Simulation summary

ScLaSe3 [P21/m] / DFT-r2SCAN (remark: doubtful) / static dielectric constant κ: 21
InAlO3 [R3c], -1% (10-10) biaxial strain / DFT-PBEsol / static dielectric constant κ: 14